DFT results

[r2SCAN+rVV10] bare Mo(110), Mo(CO)6 adsorbed on a full inhibitor layer of isopropanol (bound by iPrOH → C3H7O* + ½ H2; 3.9 per nm²), 1.54 nm² cell: d(O_ads–Mo_surf), shortest = 3.57 angstrom, vertical distance of the precursor's Mo above the undisturbed layer's highest heavy atom = 2.9 angstrom, total Bader charge of the adsorbed molecule = -0.14 e
[r2SCAN+rVV10] amorphous MoO3, OH coverage 4.1 nm⁻² (native MoOx model), tetraisopropoxohafnium adsorbed, 1.46 nm² cell (remark: includes a rearrangement of the surface; one patch of a glass that a learned potential made): d(O_ads–Mo_surf), shortest = 2.02 angstrom, d(Hf_ads–O_surf), shortest = 2.21 angstrom, largest relative Hf–O bond length change (elongation) in the adsorbed molecule = 19 %, total Bader charge of the adsorbed molecule = 0.27 e